First-principles data

amorphous Al0.56Si0.44O0.79N0.62 | r²SCAN with HSE06's shift (remark: a learned potential made the glass) | theoretical Tauc gap energy E_T: 5.045 eV | n at 633 nm: 1.823
amorphous Mg70Cu21Au9 | r2SCAN (remark: a learned potential made the glass) | density: 4.22 g/cc
amorphous B44Si39Ge17 oxide | r²SCAN+rVV10 (remark: a learned potential made the glass; the cells have voids) | mean Born effective charge (BEC) on boron atoms: 2.23 e | mean Born effective charge (BEC) on germanium atoms: 3.17 e | mean Born effective charge (BEC) on oxygen atoms: -1.55 e | mean Born effective charge (BEC) on silicon atoms: 3.23 e
amorphous Te39As29Ge22Sb10 | r²SCAN with HSE06's shift (remark: a learned potential made the glass) | n at 1550 nm: 4.600
amorphous ZrO2-Nb2O5-HfO2 (molar ratio 45.5:19.8:34.7) | r²SCAN+rVV10 (remark: a learned potential made the glass; this method failed its lab check; its conductivities tend to be low) | vibrational thermal conductivity at 600 K in the Allen–Feldman model: 1.05 W m-1 K-1
amorphous TiO2-Al2O3-HfO2 (molar ratio 74.6:13:12.4) | r²SCAN with HSE06's shift (remark: a learned potential made the glass) | theoretical Tauc gap energy E_T: 4.029 eV | n at 633 nm: 2.242
amorphous TiO2-Ta2O5-Al2O3 (molar ratio 69.3:23.5:7.2) | r²SCAN+rVV10 (remark: a learned potential made the glass) | harmonic c_V at 100 K: 0.171 kJ/(kg K) | harmonic c_V at 150 K: 0.265 kJ/(kg K) | harmonic c_V at 200 K: 0.340 kJ/(kg K) | harmonic c_V at 250 K: 0.398 kJ/(kg K) | harmonic c_V at 300 K: 0.441 kJ/(kg K) | harmonic c_V at 400 K: 0.499 kJ/(kg K)
amorphous La2O3-Al2O3-Ta2O5 (molar ratio 55:40:5) | r²SCAN+rVV10 (remark: a learned potential made the glass) | electronic contribution to the dielectric constant: 3.70 | static dielectric constant ε_0: 19.8